[r2SCAN] an O vacancy near the interface of HfO2/SiO2 on Si(001), 0.3 Å into the Si from interface 1, the upper (001) face of Si against SiO2, total charge +1, reaction: Si-H-Si → Si-Si + H on a nearby anion (remark: one path at one site in one model; the products have a lower arrangement; not checked against measurements): ETS − EFS = 1.35 eV, energy of reaction (final minus initial state) = 0.86 eV
[RPBE//rev-vdW-DF2] B2 adsorbed on Ru(0001) (remark: the same calculation in rev-vdW-DF2 missed its lab check): formation energy relative to BH3(g) and H2(g) = -1.92 eV
[r2SCAN + harmonic transition-state theory] oxygen vacancy near the a-HfO2/a-SiO2 interface, 2.7 Å into the amorphous HfO2 from interface 1, total charge +1, reaction: H in the O vacancy → the vacancy + H on a nearby anion (remark: one path at one site in one model; only H's modes are counted; no tunnelling; not checked against measurements): factor by which the forward reaction is faster with hydrogen than with deuterium at 125 °C = 0.6, factor by which the forward reaction is faster with hydrogen than with deuterium at 400 °C = 0.9, deuterium kinetic isotope effect (kH/kD) for the backward reaction at 125 °C = 1.5, deuterium kinetic isotope effect (kH/kD) for the backward reaction at 400 °C = 1.4
[ωB97M-V//ωB97X-D3(BJ)] gaseous PH(SH), name: hydrido(sulfanyl)phosphorus (remark: not checked against measurements): adiabatic electron affinity (AEA) = 1.33 eV
[HSE06] gallium mononitride, missing Ga atom, net magnetization 1 μB (q = -2), 0 μB (q = -3): mass-weighted lattice relaxation ΔQ between the -2 and -3 charge states = 1.63 amu^½ Å, ΔR_max between charge states -2 and -3 = 0.10 angstrom
[LAK on r2SCAN geometries] amorphous InGaZnO4 of low density (4.75 g/cm³), O atom (bonded to 1 In and 2 Ga; 3.79 Å from the defect) at interstitial H (charge -1; as H on metal; nearest metals Zn at 1.7 Å, In at 2.2 Å, In at 2.2 Å, Ga at 2.9 Å and In at 3.3 Å) (remark: such values missed their lab check; a learned potential made the glass; usually not the lowest form at this charge; includes a lasting rearrangement of the glass): oxygen-17 quadrupolar coupling C_Q = 5.53 MHz
[ωB97M-V//PBE0-D3(BJ)] gas-phase reaction GaCl2(OiPr) → GaCl2(OH) + propene (remark: not checked against measurements): ΔH‡ (298 K), one step = 240.2 kJ/mol, one-step activation free energy at 298 K and 1 bar = 238 kJ/mol, one-step activation free energy at 500 K and 1 bar = 237 kJ/mol, one-step activation free energy at 700 K and 1 bar = 235 kJ/mol
[r2SCAN+rVV10//rev-vdW-DF2] reaction 14/3 RhAl(s) + [RhCl(PF3)2]2(g) → 4 AlF3(s) + 28/9 Rh2P(s) + 4/9 RhP2(s) + 1/3 [AlCl3]2(g) (remark: this method missed its lab check, putting depositions too far uphill): electronic energy of reaction = -21.08 eV, reaction free energy at 200 °C with each gas at 1 bar = -19.67 eV, reaction free energy at 300 °C with each gas at 1 bar = -19.37 eV, reaction free energy at 400 °C with each gas at 1 bar = -19.08 eV
[r2SCAN-D4//ωB97X-D3(BJ)] gas-phase dissociative electron attachment e⁻ + GaCl2(OSiMe3) → GaCl2⁻ + OSiMe3 (remark: not checked against measurements): Eth (thermochemical, 0 K) = 1.27 eV
[r2SCAN on HSE06 geometries] diamond cubic Si in Fd-3m, Sb on Si's site next to a vacancy of Si, charge -2, spin 1/2, about D3d symmetry, nucleus: Si with 3 Si at 2.34 to 2.39 Å and 1 Sb at 2.82 Å, with the most spin, mean of 6 alike (remark: probably depends on the cell's size; sensitive to the k-mesh; rough, as it's sensitive to the k-mesh; the isotropic part lacks core polarization): ²⁹Si isotropic hyperfine coupling constant = -43.0 MHz, silicon-29 dipolar hyperfine coupling constant (A∥ − A_iso)/2 = -6.15 MHz
[r2SCAN] Ta_W substitutional defect in amorphous WN, mean value over the sites sampled (remark: a learned potential made the glass): Bader charge of Ta = 1.88 e, atoms-in-molecules (AIM) volume of Ta = 12.3 Å³, magnetic moment of the tantalum atom, m(Ta) = 0.0 Bohr magnetons, NN distance around Ta = 2.05 angstrom
[PBE0-D3(BJ)//ωB97X-D3(BJ)] the gas-phase dissociative ionization e⁻ + SbH2(SH) → SbH(SH)⁺ + H + 2 e⁻ (remark: not checked against measurements): Eth (thermochemical, 0 K) = 10.38 eV